DFT results

When a Ga atom (with a share of the trapped electrons; neighbours O at 1.96, 1.97, 1.98 and 2.17 Å; nearest metal Ga at 2.52 Å; 1.72 Å from the defect) at an O vacancy (charge 0; the missing O was bonded to 3 Ga; nearest metals Ga at 1.3 Å, Ga at 1.7 Å, Ga at 2.4 Å, Ga at 3.3 Å and Ga at 3.7 Å) in amorphous form of Ga2O3 is calculated with r2SCAN meta-GGA (remark: a learned potential made the glass), the gain of s electrons in the atom's sphere (relative to the same atom without the defect) is 0.09.

When a Zn atom (with a share of the trapped electrons; neighbours O at 1.87 and 1.95 Å; nearest metal Ga at 2.51 Å; 1.34 Å from the defect) at an O vacancy (charge 0; the missing O was bonded to 2 Ga and 1 Zn; nearest metals Zn at 1.3 Å, Ga at 1.6 Å, Ga at 1.7 Å, Ga at 3.5 Å and In at 3.8 Å) in low-density a-InGaZnO4 model with ρ = 4.75 g·cm⁻³ is calculated with r2SCAN meta-GGA (remark: a learned potential made the glass), the gain of s electrons in the atom's sphere (relative to the same atom without the defect) is 0.06.

We ran r2SCAN meta-GGA on an In atom (with a share of the trapped electrons; neighbours O at 2.17, 2.20, 2.26 and 2.28 Å; nearest metal In at 3.18 Å; 5.02 Å from the defect) at interstitial H (charge -1; as a hydroxyl; nearest metals Zn at 2.5 Å, In at 2.7 Å, In at 2.7 Å, In at 2.9 Å and Ga at 3.1 Å) in amorphous oxide with a metal composition of In:Ga:Zn = 4:2:3 (remark: a learned potential made the glass; it may ionize in a larger cell; metals trap two of the electrons, and in HSE06 such forms are almost never as stable as charge +1) and found that its gain of s electrons in the atom's sphere (relative to the same atom without the defect) is 0.12.

When an In atom (with a share of the trapped electrons; neighbours O at 2.15, 2.18, 2.19 and 2.20 Å; nearest metal In at 2.97 Å; 2.79 Å from the defect) at interstitial H (charge -1; as a hydroxyl; nearest metals In at 2.5 Å, In at 2.7 Å, In at 2.7 Å, In at 2.7 Å and In at 2.8 Å) in amorphous InGaO_x (In/Ga = 3/1) is calculated with r2SCAN meta-GGA (remark: a learned potential made the glass; it may ionize in a larger cell; metals trap two of the electrons, and in HSE06 such forms are almost never as stable as charge +1), the gain of s electrons in the atom's sphere (relative to the same atom without the defect) is 0.08.

We ran r2SCAN meta-GGA on an In atom (with a share of the trapped electrons; neighbours O at 2.13, 2.24, 2.27 and 2.35 Å; nearest metal Zn at 2.73 Å; 3.96 Å from the defect) at interstitial H (charge -1; as a hydroxyl; nearest metals Ga at 2.4 Å, In at 2.7 Å, In at 2.9 Å, Zn at 2.9 Å and In at 3.1 Å) in amorphous oxide with a metal composition of In:Ga:Zn = 2:1:1 (remark: a learned potential made the glass; the structure isn't a minimum in HSE06; it may ionize in a larger cell; metals trap two of the electrons, and in HSE06 such forms are almost never as stable as charge +1; includes a lasting rearrangement of the glass) and found that its gain of s electrons in the atom's sphere (relative to the same atom without the defect) is 0.13.

We ran r2SCAN meta-GGA on an In atom (with a share of the trapped electrons; neighbours O at 2.18, 2.19, 2.28, 2.31 and 2.52 Å; nearest metal In at 2.91 Å; 1.89 Å from the defect) at an O vacancy holding one H (charge -1; as H on metal; the missing O was bonded to 2 In, 1 Ga and 1 Zn; nearest metals In at 1.8 Å, In at 1.9 Å, In at 2.7 Å, In at 3.3 Å and Ga at 3.6 Å) in amorphous oxide with a metal composition of In:Ga:Zn = 5:1:3 (remark: a learned potential made the glass; it may ionize in a larger cell; metals trap two of the electrons, and in HSE06 such forms are almost never as stable as charge +1) and found that its gain of s electrons in the atom's sphere (relative to the same atom without the defect) is 0.12.

We ran r2SCAN meta-GGA on an In atom (with a share of the trapped electrons; neighbours O at 2.07, 2.17 and 2.24 Å; nearest metal In at 2.91 Å; 1.82 Å from the defect) at an O vacancy (charge 0; the missing O was bonded to 2 In, 1 Ga and 1 Zn; nearest metals In at 1.8 Å, In at 1.9 Å, Ga at 2.2 Å, Zn at 2.5 Å and Ga at 3.6 Å) in amorphous oxide with a metal composition of In:Ga:Zn = 1:3:2 (remark: a learned potential made the glass) and found that its gain of s electrons in the atom's sphere (relative to the same atom without the defect) is 0.15.

We ran r2SCAN meta-GGA on a Ga atom (with a share of the trapped electrons; neighbours O at 1.87, 1.90 and 1.94 Å; nearest metal Ga at 2.38 Å; 2.24 Å from the defect) at interstitial H (charge -1; as a hydroxyl; nearest metals Ga at 2.2 Å, Ga at 2.4 Å, Zn at 2.4 Å, Zn at 2.6 Å and Zn at 2.7 Å) in amorphous Ga-Zn oxide (Ga:Zn = 1:1) (remark: a learned potential made the glass; metals trap two of the electrons, and in HSE06 such forms are almost never as stable as charge +1; includes a lasting rearrangement of the glass) and found that its gain of s electrons in the atom's sphere (relative to the same atom without the defect) is 0.09.